Simulation summary

[rev-vdW-DF2] the reaction hfac* → CF2C(O)CHC(CF3)O* + F* on Cu(111), hfac: hexafluoroacetylacetonate: C-F distance in the transition state (breaking bond) = 1.93 Å, magnitude of the transition state's imaginary frequency (rigid slab) = 327 cm-1, net Bader charge on the adsorbate in the transition state = -1.46 e, zero-point correction to the forward barrier = -0.07 eV
[rev-vdW-DF2] CH₃F(ads) → CH₃(ads) + F(ads) on CoSi(100) with mixed Co/Si termination: C-F distance in the transition state (breaking bond) = 1.63 Å, magnitude of the transition state's imaginary frequency (rigid slab) = 414 cm-1, net Bader charge on the adsorbate in the transition state = -0.33 e, zero-point correction to the forward barrier = -0.12 eV
[rev-vdW-DF2] the reaction CCF2* → CCF* + F* on Ir(111): C-F distance in the transition state (breaking bond) = 1.92 Å, magnitude of the transition state's imaginary frequency (rigid slab) = 284 cm-1, net Bader charge on the adsorbate in the transition state = -0.78 e, zero-point correction to the forward barrier = -0.05 eV